BaCa2GeBr8 [P2/m] by r2SCAN+rVV10 → electron density of states mass 2.3 m_e, effective density of conduction states at 300 K 8.7e+19 per cm³, distance to the next conduction band 0.24 eV, hole mass 1.4 m_e, hole density of states mass 1.6 m_e, effective density of valence states at 300 K 5e+19 per cm³
BaAlTaO5 [C2/c] by r²SCAN → electron density of states mass 6.3 m_e, effective density of conduction states at 300 K 4e+20 per cm³, distance to the next conduction band 0.04 eV, hole mass 2.3 m_e, hole density of states mass 4.4 m_e, effective density of valence states at 300 K 2.3e+20 per cm³